DFT results

Calculations on InSiAs [Imm2, #44] with the study of doping limits (r²SCAN+rVV10, against HSE06's band edges) yield a CBM energy minus n-type Fermi-level pinning energy of 0.06 eV.
With the study of doping limits (r²SCAN, against HSE06's band edges), we obtain for delafossite ScAgO2 a CBM energy minus n-type Fermi-level pinning energy of 1.15 eV.
With the study of doping limits (r²SCAN+rVV10, against HSE06's band edges), we obtain for Ge4Se3S [Pm] a CBM energy minus n-type Fermi-level pinning energy of 0.58 eV and an E_pin(p-type) − E_VBM of -0.37 eV.
Calculations on ordered Ga0.25Al0.75P [P-43m, #215] with the study of doping limits (r²SCAN, against HSE06's band edges) yield a CBM energy minus n-type Fermi-level pinning energy of -0.66 eV and an E_pin(p-type) − E_VBM of -0.13 eV.
Calculations on CaLa2Se4 [I-42d] with the study of doping limits (r²SCAN+rVV10, against HSE06's band edges) yield a CBM energy minus n-type Fermi-level pinning energy of -0.07 eV and an E_pin(p-type) − E_VBM of 1.29 eV.
Calculations on indium(III) arsenide with the study of doping limits (r²SCAN, against HSE06's band edges) yield a CBM energy minus n-type Fermi-level pinning energy of -1.35 eV and an E_pin(p-type) − E_VBM of -0.73 eV.
Calculations on ZnGe2O5 [Cmcm] with the study of doping limits (r²SCAN, against HSE06's band edges) yield a CBM energy minus n-type Fermi-level pinning energy of -0.06 eV and an E_pin(p-type) − E_VBM of 1.57 eV.
With the study of doping limits (r²SCAN+rVV10, against HSE06's band edges), we obtain for InCuSeS [I212121, #24] a CBM energy minus n-type Fermi-level pinning energy of -0.14 eV and an E_pin(p-type) − E_VBM of -0.19 eV.
With the study of doping limits (r²SCAN+rVV10, against HSE06's band edges), we obtain for NdAsTe [Pnma, #62] a CBM energy minus n-type Fermi-level pinning energy of -0.65 eV, an E_pin(p-type) − E_VBM of -0.60 eV and a min(n-type doping limit below CBM, p-type doping limit above VBM) of -0.65 eV.
Calculations on vacancy-ordered double perovskite rubidium hexabromostannate [Fm-3m, #225] with the study of doping limits (r²SCAN, against HSE06's band edges) yield a CBM energy minus n-type Fermi-level pinning energy of -0.58 eV, an E_pin(p-type) − E_VBM of 0.43 eV and a min(n-type doping limit below CBM, p-type doping limit above VBM) of -0.58 eV.
Calculations on MgAs4 [P41212] with the study of doping limits (r²SCAN+rVV10, against HSE06's band edges) yield a CBM energy minus n-type Fermi-level pinning energy of -0.21 eV, an E_pin(p-type) − E_VBM of -0.55 eV and a min(n-type doping limit below CBM, p-type doping limit above VBM) of -0.55 eV.
Calculations on CuGa3As2Te2 [P-4m2] with the study of doping limits (r²SCAN+rVV10, against HSE06's band edges) yield a CBM energy minus n-type Fermi-level pinning energy of 0.41 eV and an E_pin(p-type) − E_VBM of -0.41 eV.